Computed values

[r²SCAN ΔSCF on HSE06 geometries] SiO2 on Si(001) under 1.5% biaxial tension, O atom (bonded to 2 Si at 1.63 to 1.65 Å with an angle of 132°; 3.1 Å from the defect's centre; 1.4 Å into the amorphous SiO2 from the interface) at a Si dangling bond (backed by three Si, a centre of the Pb family) (charge 0; spin moment 1 μB; 0.9 Å into the Si from the interface) in a stack (remark: atoms' shifts narrowly missed their lab check; one small model of the interface; the mean of any spin-split line): O 1s core-level shift with respect to the mean binding energy in the interior of a-SiO2 without the defect = -0.90 eV
[HSE06 ΔSCF on r²SCAN geometries] Ga1 In1 O4 Zn1 in P2/m, no. 10, Sc_Ga defect, Ga and Zn ordered in rows, charge 0, atom: O with 1 Ga at 1.87 Å, 2 Zn at 1.97 to 2.33 Å and 1 Sc at 2.01 Å, 2.0 Å from the defect (remark: such values missed their lab check): O 1s BE shift referenced to the same crystallographic site in the pristine host = -0.26 eV, O 1s XPS chemical shift vs. the mean of all oxygen sites in the defect-free crystal = 0.01 eV
[PBEsol ΔSCF on r²SCAN geometries] Mg1 O1 in Fm-3m, no. 225, Ga_Mg defect, charge -1, atom: O with 5 Mg at 1.95 to 2.11 Å and 1 Ga at 2.32 Å, 2.3 Å from the defect (remark: such values missed their lab check): binding-energy shift of the O 1s photoemission peak from its position in the defect-free material = -1.16 eV
[RPBE ΔSCF on r²SCAN+rVV10 geometries] bare TiN (100) substrate, O atom (bonded to H and C, and to Ti of the surface; donating an H bond to N) of intact adsorbed iPrOH, θ = 0.86 nm⁻² (remark: not checked against measurements; the hole is probably overscreened in this small cell): core-level O 1s binding-energy shift (relative to O bonded to H and C in gaseous iPrOH, after adding the adsorbate-free surface's work function) = -1.74 eV
[r²SCAN ΔSCF on r²SCAN+rVV10 geometries] Ru(0001) with a quarter monolayer of atomic oxygen adsorbed at hcp hollows in a (2×2) arrangement, O atom (bonded to C and Si; one of 2 alike) of intact adsorbed Si(OEt)4, θ = 0.99 nm⁻² (remark: not checked against measurements; the hole is probably overscreened in this small cell): core-level O 1s binding-energy shift (relative to O bonded to C and Si in gaseous Si(OEt)4, after adding the adsorbate-free surface's work function) = 0.26 eV, final-state (screening) part of the O 1s shift (relative to O bonded to C and Si in gaseous Si(OEt)4, after adding the adsorbate-free surface's work function) = -1.51 eV
[r²SCAN ΔSCF] bixbyite In2O3 in Ia-3, C on O's site, charge +2, atom: O with 1 C at 1.28 Å and 2 In at 2.34 to 2.39 Å, 1.3 Å from the defect (remark: such values missed their lab check): binding-energy shift of the O 1s photoemission peak from its position in the defect-free material = 3.44 eV, initial-state term of ΔE_B(O 1s) (defective minus perfect crystal) = 2.99 eV, final-state term of the O 1s CLS (referenced to the defect-free bulk) = 0.45 eV
[r²SCAN ΔSCF on r²SCAN+rVV10 geometries] α-cristobalite SiO2(101) slab with single (Q3) silanols at a coverage of 4.9 nm⁻², O atom (in C9H17N2O3Zr; bonded to 2 O) of the adsorbed product of the step O-Zr(C5H5)(NMe2)2* + O3 → O-Zr(C5H5)(NMe2)(NMeCH2-OOOH)* (earlier: ZrCp(NMe2)3 binds at O-H and loses NMe2 as HNMe2), θ = 0.61 nm⁻² (remark: not checked against measurements; the product may have lower forms; less sure, as electrons probably drifted into a level that the hole pulls down): core-level O 1s binding-energy shift (relative to O bonded to 2 O in gaseous O3) = -6.90 eV, final-state (screening) part of the O 1s shift (relative to O bonded to 2 O in gaseous O3) = -2.42 eV
[PBEsol ΔSCF on HSE06 geometries] Al2O3 on (0001)-oriented Al0.25Ga0.75N, O atom (bonded to 3 Al at 1.74 to 1.93 Å; 3.1 Å from the defect's centre; 1.2 Å into the amorphous Al2O3 from the interface at the N face (000-1) of Al0.25Ga0.75N) at an O vacancy with added 2 F (charge 0; 1.2 Å into the amorphous Al2O3 from the interface at the N face (000-1) of Al0.25Ga0.75N) in a stack (remark: atoms' shifts narrowly missed their lab check; one small model of the interface; the glass has partly ordered): O 1s core-level shift with respect to the mean binding energy in the interior of a-Al2O3 without the defect = 0.18 eV, initial-state term of the O 1s XPS chemical shift, measured from the mean peak position within the amorphous Al2O3 layer of the model without the defect = 0.28 eV, O 1s binding energy shift arising from final-state effects, relative to the average line inside the amorphous Al2O3 in the absence of the defect = -0.10 eV